{"compound": "LiRh2Mg", "space_group": "#225", "method": "HSE", "remark": "without LO-TO splitting", "top zone-centre optical mode [cm-1]": 411}
{"compound": "Ag3PdNi", "space_group": "#10", "system": "4 GPa", "method": "HSE", "calculated band gap [eV]": 0.00}
{"compound": "AuCuGa2Se4", "space_group": "#82", "method": "SCAN+rVV10", "formation energy [eV per atom]": -0.41}
{"compound": "W3V", "space_group": "Fm-3m", "method": "GGA-PBEsol", "volume [Å³ per atom]": 15.0}